{"formula": "an isolated pair of neutral Sb and Ta atoms", "case": "lowest electronic state found, head-on collision, by centre-of-mass energy", "xc": "scalar-relativistic LDA", "remark": "not checked against measurements; lacks spin-orbit coupling, which matters here", "distance of closest approach (at 1 eV) [Å]": 1.929, "distance of closest approach (at 3 eV) [Å]": 1.871, "distance of closest approach (at 10 eV) [Å]": 1.731, "distance of closest approach (at 30 eV) [Å]": 1.518, "distance of closest approach (at 100 eV) [Å]": 1.241}
{"formula": "an isolated pair of neutral Sr and Ag atoms", "case": "lowest electronic state found, head-on collision, by centre-of-mass energy", "xc": "scalar-relativistic PBE0", "remark": "not checked against measurements", "distance of closest approach (at 1 eV) [Å]": 2.174, "distance of closest approach (at 3 eV) [Å]": 1.991, "distance of closest approach (at 10 eV) [Å]": 1.715, "distance of closest approach (at 30 eV) [Å]": 1.444, "distance of closest approach (at 100 eV) [Å]": 1.156, "distance of closest approach (at 300 eV) [Å]": 0.917}
{"formula": "calcium–lutetium neutral-atom pair in isolation", "case": "lowest electronic state found, head-on collision, by centre-of-mass energy", "xc": "scalar-relativistic LDA", "remark": "not checked against measurements", "distance of closest approach (at 1 eV) [Å]": 2.224, "distance of closest approach (at 3 eV) [Å]": 1.963, "distance of closest approach (at 10 eV) [Å]": 1.647, "distance of closest approach (at 30 eV) [Å]": 1.365, "distance of closest approach (at 100 eV) [Å]": 1.069, "distance of closest approach (at 300 eV) [Å]": 0.831}
{"formula": "beryllium–arsenic neutral-atom pair in isolation", "case": "lowest electronic state found, head-on collision, by centre-of-mass energy", "xc": "scalar-relativistic LDA", "remark": "not checked against measurements", "distance of closest approach (at 1 eV) [Å]": 1.520, "distance of closest approach (at 3 eV) [Å]": 1.430, "distance of closest approach (at 10 eV) [Å]": 1.226, "distance of closest approach (at 30 eV) [Å]": 0.975, "distance of closest approach (at 100 eV) [Å]": 0.703, "distance of closest approach (at 300 eV) [Å]": 0.504}
{"formula": "manganese–hafnium neutral-atom pair in isolation", "case": "lowest electronic state found, head-on collision, by centre-of-mass energy", "xc": "scalar-relativistic MP2", "remark": "not checked against measurements; lacks spin-orbit coupling, which matters here; less sure, as one determinant describes the pair poorly; far from CCSD(T), as second order isn't enough", "distance of closest approach (at 3 eV) [Å]": 1.441, "distance of closest approach (at 10 eV) [Å]": 1.359, "distance of closest approach (at 30 eV) [Å]": 1.225}
{"formula": "helium–lithium neutral-atom pair in isolation", "case": "lowest electronic state found, head-on collision, by centre-of-mass energy", "xc": "scalar-relativistic LDA", "remark": "not checked against measurements", "distance of closest approach (at 1000 eV) [Å]": 0.0642}
{"formula": "chromium–copper neutral-atom pair in isolation", "case": "lowest electronic state found, head-on collision, by centre-of-mass energy", "xc": "scalar-relativistic MP2", "remark": "not checked against measurements; less sure, as one determinant describes the pair poorly", "distance of closest approach (at 3 eV) [Å]": 1.677, "distance of closest approach (at 10 eV) [Å]": 1.436, "distance of closest approach (at 30 eV) [Å]": 1.193, "distance of closest approach (at 100 eV) [Å]": 0.940}
{"formula": "selenium–strontium neutral-atom pair in isolation", "case": "lowest electronic state found, head-on collision, by centre-of-mass energy", "xc": "scalar-relativistic CCSD(T)", "remark": "not checked against measurements", "distance of closest approach (at 1 eV) [Å]": 2.015, "distance of closest approach (at 3 eV) [Å]": 1.921, "distance of closest approach (at 10 eV) [Å]": 1.723, "distance of closest approach (at 100 eV) [Å]": 1.136, "distance of closest approach (at 300 eV) [Å]": 0.862, "distance of closest approach (at 1000 eV) [Å]": 0.621}
{"formula": "yttrium–technetium neutral-atom pair in isolation", "case": "lowest electronic state found, head-on collision, by centre-of-mass energy", "xc": "scalar-relativistic CCSD(T)", "remark": "not checked against measurements", "distance of closest approach (at 10 eV) [Å]": 1.533, "distance of closest approach (at 30 eV) [Å]": 1.356, "distance of closest approach (at 100 eV) [Å]": 1.124, "distance of closest approach (at 300 eV) [Å]": 0.905, "distance of closest approach (at 3000 eV) [Å]": 0.4703}
{"formula": "indium–tantalum neutral-atom pair in isolation", "case": "lowest electronic state found, head-on collision, by centre-of-mass energy", "xc": "scalar-relativistic r2SCAN", "remark": "not checked against measurements; lacks spin-orbit coupling, which matters here", "distance of closest approach (at 1 eV) [Å]": 2.131, "distance of closest approach (at 3 eV) [Å]": 2.014, "distance of closest approach (at 10 eV) [Å]": 1.781, "distance of closest approach (at 30 eV) [Å]": 1.524, "distance of closest approach (at 100 eV) [Å]": 1.230}
{"formula": "nitrogen–scandium neutral-atom pair in isolation", "case": "lowest electronic state found, head-on collision, by centre-of-mass energy", "xc": "scalar-relativistic r2SCAN", "remark": "not checked against measurements; the basis may hold a barely bound electron too tightly", "distance of closest approach (at 300 eV) [Å]": 0.543}
{"formula": "an isolated pair of neutral Ni and Sr atoms", "case": "lowest electronic state found, head-on collision, by centre-of-mass energy", "xc": "scalar-relativistic CCSD(T)", "remark": "not checked against measurements", "distance of closest approach (at 1 eV) [Å]": 1.767, "distance of closest approach (at 3 eV) [Å]": 1.646, "distance of closest approach (at 10 eV) [Å]": 1.459, "distance of closest approach (at 30 eV) [Å]": 1.254, "distance of closest approach (at 100 eV) [Å]": 1.009, "distance of closest approach (at 300 eV) [Å]": 0.801}
{"formula": "gallium–tantalum neutral-atom pair in isolation", "case": "lowest electronic state found, head-on collision, by centre-of-mass energy", "xc": "scalar-relativistic CCSD(T)", "remark": "not checked against measurements; lacks spin-orbit coupling, which matters here; less sure, as one determinant describes the pair poorly", "distance of closest approach (at 1 eV) [Å]": 1.958, "distance of closest approach (at 3 eV) [Å]": 1.844, "distance of closest approach (at 10 eV) [Å]": 1.630}
{"formula": "an isolated pair of neutral Ca and Co atoms", "case": "lowest electronic state found, head-on collision, by centre-of-mass energy", "xc": "scalar-relativistic r2SCAN", "remark": "not checked against measurements", "distance of closest approach (at 300 eV) [Å]": 0.693, "distance of closest approach (at 1000 eV) [Å]": 0.503, "distance of closest approach (at 3000 eV) [Å]": 0.336}
{"formula": "zirconium–rhenium neutral-atom pair in isolation", "case": "lowest electronic state found, head-on collision, by centre-of-mass energy", "xc": "scalar-relativistic PBE0", "remark": "not checked against measurements", "distance of closest approach (at 300 eV) [Å]": 0.938, "distance of closest approach (at 1000 eV) [Å]": 0.706, "distance of closest approach (at 3000 eV) [Å]": 0.520}
{"formula": "lutetium–osmium neutral-atom pair in isolation", "case": "lowest electronic state found, head-on collision, by centre-of-mass energy", "xc": "scalar-relativistic PBE0", "remark": "not checked against measurements; lacks spin-orbit coupling, which matters here", "distance of closest approach (at 1 eV) [Å]": 1.781, "distance of closest approach (at 3 eV) [Å]": 1.713, "distance of closest approach (at 10 eV) [Å]": 1.575, "distance of closest approach (at 30 eV) [Å]": 1.405, "distance of closest approach (at 100 eV) [Å]": 1.184}